## Si–N bond cleavage in the silicon oxynitride cluster model Si(OSiH3)3-NHSiH3 by OH⁻ in aqueous solution, 3 added explicit waters, c(etchant) = 1 mol/L, along the associative path
r2SCAN-D4/SMD//B3LYP-D4 results
remark: this method missed its lab check; ωB97M-V's Si-N barriers are far below those from measured etch rates
Gibbs energy barrier at 25 °C (largest rise from the reactants or any minimum reached first): 38.0 kJ/mol
log10 of the Eyring rate per bond in s⁻¹ (25 °C, 1 mol/L of etchant): 6.1

## the aqueous oxidation of the Si-Ge bond of SiH2(OH)-GeH3 (a cluster model of SiGe) by H2O2, 3 further explicit waters, etchant at 1 mol/L, multistep oxidation
ωB97M-V/C-PCM//B3LYP-D4 results
remark: this method missed its lab check; ωB97M-V's barriers for Ge and SiGe are far above those from measured etch rates
Gibbs energy barrier at 25 °C (largest rise from the reactants or any minimum reached first): 88.3 kJ/mol
log10 of the Eyring rate per bond in s⁻¹ (25 °C, 1 mol/L of etchant): -2.7